DFT results

At the DFT-PBEsol level, BaYCu2Ga2 (P-3m1, no. 164) (ε_[1-100] = +1.2%, uniaxial) shows a calculated band gap of 0.00 eV.

According to DFT (r2SCAN), NaZrPO5 (C2/c, no. 15) has a lattice constant a of 6.936 Å, a lattice constant b of 8.739 Å, a lattice constant c of 7.464 Å, a density of 3.653 g/cm³, a mean distance to the nearest neighbour of 1.736 Å and a β of the conventional cell of 115.2 °.

At the DFT-PBEsol level, a sheet of VCl3 shows a density of states within about 0.2 eV of the Fermi level of 0.968 states/eV per atom, a spin polarisation near the Fermi level of 100 % and a largest spin moment on one atom of 1.667 μB.

Experimentally, SnO2 (cassiterite, P42/mnm) has a density of 6.99 g/cm³ (gem-quality mineral). At the DFT (r2SCAN) level, SnO2 (I4/m) shows a lattice constant a of 10.67 Å, a lattice constant c of 3.197 Å, a density of 5.501 g/cm³ and a mean distance to the nearest neighbour of 2.057 Å.